First-principles data

Within non-spin-polarized r2SCAN+rVV10//rev-vdW-DF2 in VASP, the reaction Ni(tmeda)* → Ni(CH3N(CH2)CH2CH2N(CH3)CH3)* + H* on Ni2Al3(10-11) (tmeda: tetramethylethylenediamine) (remark: the same calculation in rev-vdW-DF2 missed its lab check; these minima needn't be the lowest) is found to have an ETS − E_min, with min the local minimum just before the transition state of 1.468 eV and a reverse activation energy relative to the adjacent product-side local minimum of 1.602 eV.